Calculated properties

Mo(110)-(2×1)-O, 0.5 ML O in threefold hollow sites, one impact of a neutral 25 eV Ar atom, at normal incidence, aiming point 0.1 Å from the highest-lying atom (O), impact line 0.10 Å from O 1.1 Å higher than the top and 1.65 Å from Mo at the top, slab temperature 0 K, depths taken below the host's highest atom, negative above it; r²SCAN molecular dynamics (remark: one trajectory, not a mean); gain in potential energy (at 1.2 fs) -0.01 eV; gain in potential energy (at 7.1 fs) 0.12 eV; gain in potential energy (at 13.1 fs) 1.69 eV; gain in potential energy (at 19.6 fs) 8.13 eV; gain in potential energy (at 24.6 fs) 11.50 eV; gain in potential energy (at 32.8 fs) 7.61 eV
non-crystalline Ga-Zn oxide of metal composition Ga:Zn = 1:2, Zn atom (bonded to 4 O; to 3 O without the defect; 2.59 Å from the defect) at an O vacancy with one H 2.1 Å away (charge +1; as H on metal; the missing O was bonded to 3 Ga; the metals nearest to the vacant site are Ga at 1.9 Å, Ga at 2.2 Å, Ga at 2.4 Å, Zn at 2.6 Å and Zn at 2.7 Å); HSE06 on r²SCAN geometries (remark: such values missed their lab check; a learned potential made the glass); quadrupole coupling C_Q of ⁶⁷Zn 35.2 MHz
GaN(10-10):F,H (one F per top Ga, one H per top N) with 2.0 N nm⁻² each swapped for 3 F, reaction N(surface) + 3/2 F2(g) → 3 F(surface) + 1/2 N2(g), 0.99 nm^2 surface supercell; rev-vdW-DF2//r²SCAN+rVV10 (remark: not checked against measurements; a rebuilt layer, which a real surface needn't reach); mean reaction energy (from zero up to this coverage) -8.39 eV
SiO2 layer on Si0.75Ge0.25(001) strained to match silicon in-plane, Si dangling bond (backed by two Si and one Ge, a model of the Pb1 centre) with added O near the interface, within Si0.75Ge0.25, 1.0 Å from interface no. 1; TASK (remark: one site in one model; one charge is only metastable; a lower structure may be missing; the passivant also bonds to other atoms; its rebonding leaves an atom further out short of a bond; its depth differs with its charge; the same calculation in HSE06 missed its lab check); transition level above valence band of Si0.75Ge0.25 (+1/0) -0.29 eV
bilayer of a-HfO2 on top of a-In3GaZn2O8, O atom (bonded to 1 H at 1.05 Å, 1 Ga at 1.87 Å and 1 In at 2.14 Å; bonded to the added H; 5.9 Å into the amorphous In3GaZn2O8 from the interface) at interstitial H (charge +1; 6.2 Å into the amorphous In3GaZn2O8 from the interface) in a stack; HSE06 (remark: one small model of the interface); intrinsic-atomic-orbital (IAO) charge of O (ground state) -0.76 e
Cl-substituted InAs (F-43m, As-site dopant fraction 6.25%, dopant concentration 1.1×10²¹ cm⁻³), periodic array of neutral dopants, at the undoped r2SCAN+rVV10 lattice, site symmetry mm2, no spin-orbit coupling; TASK on r²SCAN geometries (remark: not checked against measurements; the host is distorted throughout the cell; the conduction band edge is ill-defined); shift on doping of the lowest level into which the conduction band edge splits -1.204 eV; spectral weight of the lowest level into which the conduction band edge splits 18 %; shift on doping of the second-lowest level into which the conduction band edge splits 0.425 eV; spectral weight of the second-lowest level into which the conduction band edge splits 62 %
bare amorphous Al2O3 substrate, surface Al atom (bonded to 5 O; 2.4 Å below the adsorbate-free surface's top heavy atom) beside intact adsorbed acetic acid, adsorbate coverage of 0.90 per nm²; r²SCAN+rVV10 (remark: one small patch, and a learned potential made the glass; at best metastable, as a reacted form is lower); shortest bond length Al-O 1.79 Å; longest bond length Al-O 1.97 Å
O vacancy with added NH near the interface of Al2O3 on As-terminated In0.5Ga0.5As(001), interface 1 (upper In0.5Ga0.5As(001), As-terminated, against Al2O3) + 1.0 Å into a-Al2O3; HSE06 (remark: one site in one model; includes a wider rearrangement of the stack; not checked against measurements); binding energy (positive if bound) relative to a free NH radical (charge 0 before and after) 5.52 eV; binding energy (positive if bound) relative to a free NH radical (Fermi level at the VBM of In0.5Ga0.5As) 5.52 eV; binding energy (positive if bound) relative to a free NH radical (Fermi level at mid-gap of In0.5Ga0.5As) 5.52 eV; binding energy (positive if bound) relative to a free NH radical (Fermi level at the CBM of In0.5Ga0.5As) 5.52 eV
(B, Gd)-codoped w-AlN with B on 8.33% and Gd on 8.33% of cation sites, σ = 0, Al40B4Gd4N48 SQS (one configuration), lowest path found for P reversal of 48 f.u., no constraint on the path; r²SCAN+rVV10 (remark: not checked against measurements); switching barrier 75.7 meV per formula unit
AuAl2 (Fm-3m), free-standing 1.07 nm diameter [110] nanowire, 21 atoms per repeat, as Al14Au7; r²SCAN (remark: partly reconstructed from the ideal cut); density of states at the Fermi level 0.340 states/(eV atom)
ZrN (Fm-3m), Be migration by the interstitial mechanism; PBEsol on r²SCAN geometries (remark: not checked against measurements); migration barrier (in all three dimensions) 1.37 eV; solution energy at the highest saddle (against bulk Be) 5.81 eV
ZrS2 (P-3m1), cleavage on the (0001) plane, 1T polytype, cut between atomic planes 2.97 Å apart, with S outermost on both sides; optB88-vdW on rescaled r²SCAN+rVV10 geometries (remark: not checked against measurements); relaxed work of separation (both faces together, in the 1×1 cell) 0.369 J/m²; rigid work of separation (both faces together, unrelaxed) 0.369 J/m²; peak traction (in rigid separation, estimated at r2SCAN+rVV10's peak opening) 1.65 GPa
Ru2Al3 (I4/mmm), free-standing 0.44 nm thick (110) film, 2 atomic layers, 300 K, current along [1-1-1]; RPBE on rescaled r²SCAN geometries (remark: not checked against measurements; functionals differ widely on its moments); ballistic conductance per width 3.23 G₀/nm; ballistic conductance per cross-sectional area 0.568 ×10¹⁵ S/m²; ratio to the bulk's ballistic conductance per area 1.77; ratio to the bulk's conductivity (at the same constant relaxation time) 1.33
monoclinic HfO2 (P21/c), Sn_Hf-C_O complex, O sublattice position coordinated by 4 Hf atoms, mean separation 2.20 Å, total spin magnetization 2 μB (charge state 0), 1 μB (charge state -1), metastable state of the 0 defect; HISS (remark: one charge is never the lowest (negative U)); mass-weighted displacement ΔQ between the charge states (0/-1) 2.67 amu^½ Å; largest displacement of an atom between the charge states (0/-1) 0.11 Å
atomic W adsorbed on Si-terminated tetragonal WSi2(112) precovered with 12.1 Si per nm², 1.24 nm² cell; optB88-vdW//rev-vdW-DF2 (remark: the same calculation in rev-vdW-DF2 missed its lab check on clean surfaces; the surface itself rearranges; the layer rearranges into a higher form than its reference, and a lower one may exist); formation energy (against W(s)) 0.15 eV; change in adsorption energy from the clean surface (positive if weaker) -1.29 eV
non-crystalline Ga-Zn oxide of metal composition Ga:Zn = 1:5, O atom (bonded to 4 Zn at 1.96 to 2.03 Å), defect-free, melt-quenched sample 5; r²SCAN with semicore states (remark: such values missed their lab check; a learned potential made the glass); quadrupole coupling C_Q of ¹⁷O -1.70 MHz